compound; space group; method; electron effective mass m* [m_0]
Ag4InO8Y3; No. 166; DFT-r2SCAN; 0.56